Calculated properties

PBEsol ΔSCF on r²SCAN+rVV10 geometries gives a Cl atom (in BCl; bonded to B) of the adsorbed product of the step O-H* + O-BCl2* → (O)2BCl* + HCl (earlier: BCl3 binds at O-H and loses Cl as HCl) on hydroxyl-terminated α-Al2O3(0001) at a bridging OH coverage of 15.3 nm⁻² (adsorbate coverage of 0.73 per nm²) (remark: not checked against measurements; the product may have lower forms) a Cl 2p3/2 core-electron binding energy shift (ΔCEBE) relative to Cl bound to B in an isolated BCl3 molecule of -4.30 eV.
PBEsol ΔSCF on r²SCAN+rVV10 geometries gives a Cl atom (in Cl3Si; bonded to Si, and to Hf of the surface) of reacted SiCl4 (split into Cl3Si (on Hf and O) and Cl (on Hf)) on bare monoclinic-phase HfO2 (001) substrate (adsorbate coverage of 0.95 per nm²) (remark: not checked against measurements; the surface is metastable, as it has a lower form; includes a rearrangement of the slab; other products may be lower) a Cl 2p3/2 core-electron binding energy shift (ΔCEBE) relative to Cl bound to Si in an isolated SiCl4 molecule of -0.74 eV.